Simulation summary

zero-bias MIM junction of FE ZrO2(111) (Pca2_1) with Ru(0001) on both sides, 6 cation planes thick, hcp Ru strained to fit the film, abrupt single-domain model, polarization counted from cubic fluorite, with 1/2 O removed for each outermost cation at its top interface
functional: TASK on r2SCAN+rVV10 geometries
remark: not checked against measurements; such voltages were far off in lab checks, mostly with the wrong sign
built-in potential difference at zero D field (electron SBH, top minus bottom): -0.27 V

short-circuited TiN(111)/Hf0.5Zr0.5O2(001)/TiN(111) capacitor with a polar Pca2_1 film and Ti-terminated electrodes, 8 cation planes thick, ordered alloy, rock-salt TiN strained to fit the film, abrupt single-domain model, polarization counted from cubic fluorite, with W in place of the metal of the electrode's first plane at its top interface
functional: RPBE on r2SCAN+rVV10 geometries
remark: not checked against measurements; such voltages were far off in lab checks, mostly with the wrong sign
built-in potential difference at zero D field (electron SBH, top minus bottom): 0.75 V